Simulation summary

| crystal | system | functional | remark | average tilt of the tails away from the perpendicular to the surface [degrees] |
|---|---|---|---|---|
| clean copper (110) surface | ordered monolayer of the amine C6H7N (R-NH2 → RNH2*, R = phenyl), surface density 3.19 molecules per nm², 2 in each cell | rev-vdW-DF2 | this kind of calculation missed its lab check; such tilts were far too large | 53 |
| adsorbate-free monoclinic ZrO2(-111) surface | ordered monolayer of the thiol C11H22S (R-SH → RS* + H*, R = undec-10-enyl, H* on a surface anion), surface density 4.51 molecules per nm², 2 in each cell | rev-vdW-DF2 | this kind of calculation missed its lab check; such tilts were far too large; protons moved, so the layer isn't quite the equation's product | 41.5 |